Formula & Symmetry & Method & Remark & ΔH$_{mix}$ relative to Cu$_{2}$O (Cmcm) and Ag$_{2}$O (Cmcm) [meV/atom] \\
\hline
CuAgO & Cmcm & GGA-PBEsol & doubtful: the cell and its end members may not have kept one structure & -79.14 \\
CuAg$_{3}$O$_{2}$ & C2/m & r2SCAN meta-GGA & doubtful: the cell and its end members may not have kept one structure & -47.25 \\